Crystal & Space group & System & Functional & Remark & Result \\
\hline
amorphous InGaZnO$_{4}$ generated with a cooling rate of 270 K/ps & - & O atom (neighbours Ga at 1.84 Å (which has 4 O), Zn at 1.86 Å (4 O), Zn at 1.94 Å (4 O); 2.43 Å from the defect) at an O vacancy with one H 2.1 Å away (charge -1; as H on metal; the missing O was bonded to 1 Ga and 3 Zn; the metals nearest to the vacant site are Ga at 1.7 Å, Zn at 1.8 Å, Zn at 2.0 Å, Zn at 2.6 Å and Zn at 2.7 Å) & LAK ΔSCF on r2SCAN geometries & not checked against measurements; a learned potential made the glass; it may ionize in a larger cell; metals trap two of the electrons, and in HSE06 such forms are almost never as stable as charge +1; includes a lasting rearrangement of the glass; without the cell's charged background, about 0.2 eV higher per unit of positive charge & O 1s BE shift vs. mean O BE of the defect-free film -0.22 eV \\
cubic ordered Mg$_{0.75}$Cd$_{0.25}$Te & P$\bar{4}$3m, No. 215 & argon in an interstitial position (Ar$_\text{i}$), chemically ordered alloy & HSE06 & a lower state may be missing; this method missed its lab check & only thermodynamically stable charge state 0.00 e \\
tetragonal Ru$_{2}$Al$_{3}$ & I4/mmm, No. 139 & hafnium diffusing by the vacancy mechanism, Al-site substitutional–vacancy pair, vacancy also on the Al site & optB86b-vdW on r2SCAN geometries & not checked against measurements; a lower, disordered structure isn't counted; an upper bound; activation energies built on it missed their lab check & barrier to migration parallel to the (001) plane 1.34 eV; upper bound on the migration barrier for three-dimensional diffusion 3.68 eV; E$_{saddle}$,max (solute hops) − E$_{min}$ (solute–vacancy pair) 1.00 eV \\
the gas-phase dissociative ionization e⁻ + MnCp(CO)(CNMe) → MnCp(CO) + CNMe⁺ + 2 e⁻ & - & CNMe: methyl isocyanide & r2SCAN-D4//ωB97X-D3(BJ) & not checked against measurements; a ground state's spin is unsure & thermodynamic threshold (T = 0 K) 12.72 eV \\
amorphous Zr2Al2O7 & - & reaction Al-O + H2 → Al-H + H-O of one molecule with one Al-O bond, at one 1.81 Å bond picked for a low transition state, with the attacked Al bonded to 5 O, and the leaving O to 1 Al and 2 Zr at angles of 101° and 125° to the bond & r2SCAN+rVV10 & not checked against measurements; a learned potential made the glass; the search is unsure in glasses with a metal & insertion energy of the intact molecule from the gas phase to a site beside the bond in the empty glass 0.58 eV \\
amorphous InZnO_x (In/Zn = 1/5) & - & O atom (bonded to 4 Zn; 3.46 Å from the defect) at an O vacancy holding one H (charge -1; as H on metal; the missing O was bonded to 2 In and 1 Zn; nearest metals In at 1.7 Å, Zn at 1.8 Å, In at 2.6 Å, Zn at 2.8 Å and In at 3.0 Å) & r2SCAN & such values missed their lab check; a learned potential made the glass; it may ionize in a larger cell; metals trap two of the electrons, and in HSE06 such forms are almost never as stable as charge +1 & nuclear quadrupole coupling constant C_Q of ¹⁷O -2.70 MHz; quadrupole asymmetry parameter η 0.54 \\
elemental silicon-I & - & gold–lithium complex (Au$_\text{Si}$–Li$_\text{i}$), charge 0, spin 1, about C3v symmetry, nucleus: Si with 4 Si at 2.33 to 2.35 Å, 6.11 Å from the atom with the most spin, mean of 3 alike & DD-PBE0 on HSE06 geometries & the ground state is unsure & integrated spin magnetization in the atom's Voronoi volume 0.022 electrons \\
O diffusion along the Σ19 (116)[1-10] symmetric tilt grain boundary in bcc W & - & - & PBEsol & the same calculation in r2SCAN missed its lab check & segregation energy, E$_{seg}$, with respect to the most stable bulk site in W (negative for attraction) -3.42 eV \\
sinoite (disilicon dinitride oxide) & - & aluminum–aluminum complex (Al$_\text{Si}$–Al$_\text{Si}$), charge 0, spin 1, about C1 symmetry, nucleus: O with 2 Si at 1.61 to 1.64 Å, 4.54 Å from the atom with the most spin & r2SCAN on HSE06 geometries & - & ¹⁷O NQCC -4.80 MHz; integrated spin magnetization in the atom's Voronoi volume 0.025 electrons \\
NO adsorbed on the clean GaN(10$\bar{1}$0) surface & - & molecularly adsorbed at 1.01 per nm² & r2SCAN+rVV10 & - & shortest adsorbate–surface O–Ga distance 1.89 Å; shortest N(ads)–N(surf) bond 1.44 Å; largest change in nitrogen-oxygen bond length on adsorption 0.216 Å \\
hydroxylated (101) surface of α-cristobalite SiO$_{2}$, 4.9 OH nm⁻², all single silanols & - & reaction O-H* + CoCl2(tmeda) → O-CoCl(tmeda)* + HCl (first ligand exchange; tmeda = tetramethylethylenediamine), 1.63 nm² slab cell & ωB97M-V//r2SCAN+rVV10 & not checked against measurements & adsorption energy prior to reaction, negative for binding -1.31 eV; E(separated products) − E(separated reactants) -0.12 eV; energy change from the separated reactants to the separated products, at the energetically preferred site found -0.27 eV; energy of the adsorbed products relative to the separated reactants, before desorption -0.23 eV; ΔE$_{des}$ of the gaseous product 0.12 eV \\
tetragonal CuAl$_{2}$ (copper dialuminide) & I4/mcm, No. 140 & randomly distributed substitutional Ta on Al sites, c = 6.2/100 per lattice site, or 9% relative to Al sites only & PBEsol & - & g(E$_{F}$), electronic density of states per atom at the Fermi level 0.38 states/(eV atom) \\
amorphous InGaO_x (In/Ga = 1/2) & - & O atom (bonded to 2 In and 1 Ga at 1.95 to 2.15 Å), undefected host, quenched structure no. 4 & r2SCAN with semicore states & such values missed their lab check; a learned potential made the glass & nuclear quadrupole coupling constant C_Q of ¹⁷O 5.46 MHz \\
m-zirconium(IV) oxide & - & arsenic substituting for oxygen (As$_\text{O}$), 3-coordinate O site, mean O–Zr bond length 2.09 Å, spin-only moments 1 μB (charge +6) and 0 μB (charge +5), charge +6 in a higher-lying local minimum & HSE06 & it has rearranged away from the named sites; one charge is never the lowest (negative U); an unsure charge correction; the host itself traps this carrier about as well & E(+6/+5) - E$_{VBM}$ 0.02 eV; E$_{CBM}$ - E(+6/+5) 5.27 eV \\
GaF$_{3}$ + In(CH$_{3}$)$_{3}$ → Ga(CH$_{3}$)F$_{2}$ + In(CH$_{3}$)$_{2}$F (gas-phase ligand exchange) & - & - & CCSD(T)//ωB97X-D3(BJ) & not checked against measurements & heat of reaction ΔH at 298 K -57.4 kJ mol⁻¹ \\
BN & F-43m & interstitial Mg at the perfect screw dislocation, Burgers vector 1/2⟨110⟩, line along ⟨110⟩, lowest core structure found, one defect per 10.2 Å of line & HSE06 on r2SCAN geometries & not checked against measurements & bulk defect level (0/-2) above E$_{v}$ 4.85 eV \\